Within DFT (PBEsol), the (110) surface of Sr2Ir (Fm-3m) (10.1 Å film) is found to have a density of states within about 0.2 eV of the Fermi level of 0.980 states/eV per atom.
Within DFT (r2SCAN), Na_Ta in WC-type tantalum(III) nitride (substituted fraction x = 1/18) is found to have a density of states within about 0.4 eV of the Fermi level of 0.205 states/eV per atom.
In_Pb in CsCl-type LiPb (substituted fraction x = 1/16) was studied in DFT (PBEsol), where its density of states within about 0.4 eV of the Fermi level equals 0.350 states/eV per atom.
the tetragonal LaYAgAl(110) surface (P4mm, #99) (d_slab = 5.0 Å) was studied in DFT (LDA) (remark: doubtful: it includes the strain energy of another functional's geometry), where its surface energy equals 1.10 J/m2.
the tetragonal HfCo2Ga5(100) surface (I4/mmm, #139) (d_slab = 9.8 Å) was studied in DFT (r2SCAN), where its mean distance to the nearest neighbour equals 2.489 Å, its distance between the film's outermost nuclei equals 8.137 Å and its shortest distance between two atoms equals 2.358 Å.
Within hybrid DFT (HSE06), Y2Al3 (Cmcm) is found to have a density of states within about 0.4 eV of the Fermi level of 0.549 states/eV per atom.
trigonal barium tetrathiophosphate (P-3m1, #164) was studied in rSCAN, where its onset of strong absorption (10 per μm) equals 3.757 eV, its reflectance at 589 nm equals 17.18 %, its refractive index at 589 nm equals 2.416, its extinction coefficient at 589 nm equals 0.000, its refractive index at 193 nm equals 2.233 and its extinction coefficient at 193 nm equals 1.685.
A two-dimensional crystal of rhombohedral CaGe2P2 (R-3m, #166) (1-layer-thick film) was studied in HSE06+BSE, where its binding energy of the lowest direct exciton equals 0.369 eV.